Computed values

Calculations on LiCs2Cl3 (#63) with HSE06 yield a computed minimum direct band gap of 6.63 eV.